compound; system; functional; remark; result
wurtzite-type Ga0.67Sc0.33N(0001) capacitor with Ir-terminated IrAl(001) electrodes at zero bias; 8 cation planes thick, ordered alloy with zigzag chains of the rarer cation, CsCl-type IrAl strained to fit the film, abrupt single-domain model, at the interface that the polarization points toward; r2SCAN+rVV10; not checked against measurements; "distance from the film's outermost cations to the electrode's first plane 2.09 Å; buckling of the electrode's first plane 0.16 Å; Bader charge of the nearer half of the electrode -3.14 e/nm²; mean Bader charge of the film's outermost N -1.61 e; greatest height of the film's N beyond its outermost cations -0.29 Å"
shorted FeCAP made of (111)-oriented Pca21 HfO2 and Ru(0001) electrodes; 6 cation planes thick, hcp Ru strained to fit the film, abrupt single-domain model, polarization counted from cubic fluorite, with 1/2 N added for each outermost cation at its top interface, polarized away from the top interface, at the interface that the polarization points toward; r2SCAN+rVV10; not checked against measurements; "distance from the film's outermost cations to the electrode's first plane 2.81 Å; buckling of the electrode's first plane 0.17 Å; Bader charge of the nearer half of the electrode -0.68 e/nm²; mean Bader charge of the film's outermost O -1.27 e; greatest height of the film's O beyond its outermost cations 0.80 Å"
shorted FeCAP made of (001)-oriented Pca21 HfO2 and Mo(110) electrodes; 8 cation planes thick, bcc Mo strained to fit the film, abrupt single-domain model, polarization counted from cubic fluorite, with 1 O removed for each outermost cation at its top interface, polarized toward the top interface, at the interface that the polarization points away from; r2SCAN+rVV10; not checked against measurements; "distance from the film's outermost cations to the electrode's first plane 2.75 Å; buckling of the electrode's first plane 0.29 Å; Bader charge of the nearer half of the electrode 2.85 e/nm²; mean Bader charge of the film's outermost O -1.25 e; greatest height of the film's O beyond its outermost cations 1.44 Å"
polar o-phase (Pca21) ZrO2 (111) layer between two grounded Ag (111) contacts; 6 cation planes thick, fcc Ag strained to fit the film, abrupt single-domain model, polarization counted from cubic fluorite, at the interface that the polarization points away from; r2SCAN+rVV10; "not checked against measurements; the electrode is strained by up to 6.2%"; "distance from the film's outermost cations to the electrode's first plane 3.28 Å; buckling of the electrode's first plane 0.28 Å; Bader charge of the nearer half of the electrode 0.95 e/nm²; mean Bader charge of the film's outermost O -1.30 e; greatest height of the film's O beyond its outermost cations 1.12 Å"
a shorted capacitor of wurtzite Al0.67Sc0.33N (0001) between Ti-ended TiN(111) electrodes; 8 cation planes thick, ordered alloy with zigzag chains of the rarer cation, rock-salt TiN strained to fit the film, abrupt single-domain model, with Hf in place of all the outermost cations at its top interface, polarized toward the top interface, at the interface that the polarization points away from; r2SCAN+rVV10; "not checked against measurements; the electrode is strained by up to 5.6%"; "distance from the film's outermost cations to the electrode's first plane 2.46 Å; buckling of the electrode's first plane 0.08 Å; Bader charge of the nearer half of the electrode 5.76 e/nm²; mean Bader charge of the film's outermost N -2.18 e; greatest height of the film's N beyond its outermost cations 0.85 Å"
wurtzite AlN(0001) capacitor with short-circuited Pt(111) electrodes; 8 cation planes thick, fcc Pt strained to fit the film, single domain, with 1/3 F added for each outermost cation at its top interface, polarized toward the top interface, at the interface that the polarization points toward; r2SCAN+rVV10; "not checked against measurements; an electrode reconstructed; the film reconstructed here"; "distance from the film's outermost cations to the electrode's first plane 2.42 Å; buckling of the electrode's first plane 0.19 Å; Bader charge of the nearer half of the electrode -5.38 e/nm²; mean Bader charge of the film's outermost F -0.92 e; mean Bader charge of the film's outermost N -2.17 e; greatest height of the film's F beyond its outermost cations -1.62 Å"
TiN/o-Hf0.5Zr0.5O2/TiN stack in short circuit ((001)-oriented Pca2_1 film, Ti-terminated (111) electrodes); 8 cation planes thick, ordered alloy, rock-salt TiN strained to fit the film, abrupt single-domain model, polarization counted from cubic fluorite, with Zr in place of all the outermost cations at its top interface, polarized away from the top interface, at the interface that the polarization points toward; r2SCAN+rVV10; "not checked against measurements; the film became distorted at an interface; the film reconstructed here"; "distance from the film's outermost cations to the electrode's first plane 2.63 Å; buckling of the electrode's first plane 0.20 Å; Bader charge of the nearer half of the electrode 5.88 e/nm²; mean Bader charge of the film's outermost O -1.42 e; greatest height of the film's O beyond its outermost cations 1.53 Å"
a shorted capacitor of polar (Pca21) HfO2 (001) between W(110) electrodes; 8 cation planes thick, bcc W strained to fit the film, abrupt single-domain model, polarization counted from cubic fluorite, with 1/2 H added for each outermost cation at its top interface, polarized away from the top interface, at the interface that the polarization points toward; r2SCAN+rVV10; not checked against measurements; "distance from the film's outermost cations to the electrode's first plane 2.56 Å; buckling of the electrode's first plane 0.35 Å; Bader charge of the nearer half of the electrode -0.15 e/nm²; mean Bader charge of the film's outermost O -1.25 e; greatest height of the film's O beyond its outermost cations 0.88 Å"